{"formula": "orthorhombic silver sulfide", "sg": "Cmcm, No. 63", "xc": "a calculation of effective masses (r2SCAN on HSE06's structure, without spin-orbit coupling)", "effective hole mass mh* along the direction of smallest mass [m0]": 0.42, "hole effective mass in the heaviest direction [m0]": 1.52, "splitting between the top two valence bands at the VBM [eV]": 0.37, "smallest vertical gap to the next band up among states near the conduction band edge [eV]": 0.25, "minimum energy spacing between the highest and second-highest valence bands near the band edge [eV]": 0.20, "r2SCAN mean effective mass m* of the heavier carrier type [m0]": 0.78, "expt.": "Ag2S (β): hole mass = 0.23 m_e"}
{"formula": "Cd3ZrSe2Cl6", "sg": "P2", "xc": "a calculation of effective masses (r2SCAN on HSE06+D3's structure, without spin-orbit coupling)", "effective hole mass mh* along the direction of smallest mass [m0]": 0.35, "splitting between the top two valence bands at the VBM [eV]": 0.08, "smallest vertical gap to the next band up among states near the conduction band edge [eV]": 0.26, "minimum energy spacing between the highest and second-highest valence bands near the band edge [eV]": 0.03, "splitting between the spin-up and spin-down conduction band minima [eV]": 0.00, "absolute VBM offset between spin channels [eV]": 0.00}
{"formula": "vacancy-ordered double perovskite cesium hexabromopalladate(IV)", "sg": "Fm-3m, No. 225", "xc": "a calculation of effective masses (r2SCAN on HSE06+D3's structure, without spin-orbit coupling)", "effective hole mass mh* along the direction of smallest mass [m0]": 1.64, "hole effective mass in the heaviest direction [m0]": 1.64, "splitting between the top two valence bands at the VBM [eV]": 0.00, "smallest vertical gap to the next band up among states near the conduction band edge [eV]": 0.85, "minimum energy spacing between the highest and second-highest valence bands near the band edge [eV]": 0.00, "r2SCAN-calculated heaviest directional mass among electrons and holes [m0]": 1.64}
{"formula": "zinc-blende CdS", "sg": "F-43m", "xc": "a calculation of effective masses (r2SCAN on HSE06+D3's structure, without spin-orbit coupling)", "effective hole mass mh* along the direction of smallest mass [m0]": 0.84, "hole effective mass in the heaviest direction [m0]": 0.84, "splitting between the top two valence bands at the VBM [eV]": 0.00, "smallest vertical gap to the next band up among states near the conduction band edge [eV]": 5.00, "minimum energy spacing between the highest and second-highest valence bands near the band edge [eV]": 0.00, "expt.": "CdS (P63mc): hole mass = 0.8 m_e (300 K)"}
{"formula": "chalcopyrite silver gallium sulfide", "xc": "a calculation of effective masses (r2SCAN on HSE06's structure, without spin-orbit coupling)", "effective hole mass mh* along the direction of smallest mass [m0]": 0.75, "hole effective mass in the heaviest direction [m0]": 1.33, "splitting between the top two valence bands at the VBM [eV]": 0.27, "smallest r2SCAN-calculated vertical energy difference between the electron band and the next band near the CB edge [eV]": 1.57, "minimum energy spacing between the highest and second-highest valence bands near the band edge [eV]": 0.20}
{"formula": "CaCN2", "sg": "R-3m", "xc": "a calculation of effective masses (r2SCAN on HSE06's structure, without spin-orbit coupling)", "effective hole mass mh* along the direction of smallest mass [m0]": 0.60, "hole effective mass in the heaviest direction [m0]": 1.72, "splitting between the top two valence bands at the VBM [eV]": 0.00, "smallest r2SCAN-calculated vertical energy difference between the electron band and the next band near the CB edge [eV]": 2.46, "minimum energy spacing between the highest and second-highest valence bands near the band edge [eV]": 0.00}
{"formula": "cubic CdBa2TeO6", "sg": "Fm-3m, No. 225", "xc": "a calculation of effective masses (r2SCAN on HSE06's structure, without spin-orbit coupling)", "effective hole mass mh* along the direction of smallest mass [m0]": 2.52, "hole effective mass in the heaviest direction [m0]": 2.52, "splitting between the top two valence bands at the VBM [eV]": 0.00, "smallest vertical gap to the next band up among states near the conduction band edge [eV]": 3.46, "minimum energy spacing between the highest and second-highest valence bands near the band edge [eV]": 0.00, "r2SCAN mean effective mass m* of the heavier carrier type [m0]": 2.52}
{"formula": "hexagonal ScCuTe2", "sg": "P6_3mc, No. 186", "xc": "a calculation of effective masses (r2SCAN on HSE06's structure, without spin-orbit coupling)", "effective hole mass mh* along the direction of smallest mass [m0]": 0.324, "hole effective mass in the heaviest direction [m0]": 0.587, "splitting between the top two valence bands at the VBM [eV]": 0.00}
{"formula": "orthorhombic GaSI", "sg": "Pca2_1, No. 29", "xc": "a calculation of effective masses (r2SCAN on HSE06+D3's structure, without spin-orbit coupling)", "effective hole mass mh* along the direction of smallest mass [m0]": 1.45, "hole effective mass in the heaviest direction [m0]": 12.89, "splitting between the top two valence bands at the VBM [eV]": 0.04, "smallest vertical gap to the next band up among states near the conduction band edge [eV]": 0.18, "minimum energy spacing between the highest and second-highest valence bands near the band edge [eV]": 0.00}
{"formula": "tetragonal gold(I) bromide", "sg": "P4_2/ncm, No. 138", "xc": "a calculation of effective masses (r2SCAN on HSE06+D3's structure, without spin-orbit coupling)", "effective hole mass mh* along the direction of smallest mass [m0]": 0.50, "hole effective mass in the heaviest direction [m0]": 3.90, "hole density-of-states effective mass [m0]": 1.38, "splitting between the top two valence bands at the VBM [eV]": 0.00, "minimum energy spacing between the highest and second-highest valence bands near the band edge [eV]": 0.00}
{"formula": "Zr2N2IBr", "sg": "Pmm2", "xc": "r2SCAN+D4", "effective hole mass mh* along the direction of smallest mass [m0]": 0.20, "hole effective mass in the heaviest direction [m0]": 26.06, "splitting between the top two valence bands at the VBM [eV]": 0.28, "electron effective mass averaged in the layer plane [m0]": 0.33}
{"formula": "tetragonal strontium orthoplumbate", "sg": "I4/mmm, No. 139", "xc": "a calculation of effective masses (r2SCAN on HSE06's structure, without spin-orbit coupling)", "effective hole mass mh* along the direction of smallest mass [m0]": 0.66, "hole effective mass in the heaviest direction [m0]": 21.75, "splitting between the top two valence bands at the VBM [eV]": 0.12, "smallest r2SCAN-calculated vertical energy difference between the electron band and the next band near the CB edge [eV]": 2.71, "minimum energy spacing between the highest and second-highest valence bands near the band edge [eV]": 0.04}
{"formula": "KCuZrSe3", "sg": "Cmmm", "xc": "a calculation of effective masses (r2SCAN on HSE06's structure, without spin-orbit coupling)", "effective hole mass mh* along the direction of smallest mass [m0]": 0.22, "splitting between the top two valence bands at the VBM [eV]": 0.31, "smallest vertical gap to the next band up among states near the conduction band edge [eV]": 0.23, "minimum energy spacing between the highest and second-highest valence bands near the band edge [eV]": 0.20, "splitting between the spin-up and spin-down conduction band minima [eV]": 0.00, "absolute VBM offset between spin channels [eV]": 0.00}
{"formula": "cubic AlBa2SbO6", "sg": "Fm-3m, No. 225", "xc": "a calculation of effective masses (r2SCAN on HSE06's structure, without spin-orbit coupling)", "effective hole mass mh* along the direction of smallest mass [m0]": 1.80, "hole effective mass in the heaviest direction [m0]": 1.80, "splitting between the top two valence bands at the VBM [eV]": 0.00, "smallest vertical gap to the next band up among states near the conduction band edge [eV]": 3.31, "minimum energy spacing between the highest and second-highest valence bands near the band edge [eV]": 0.00, "splitting between the spin-up and spin-down conduction band minima [eV]": 0.00}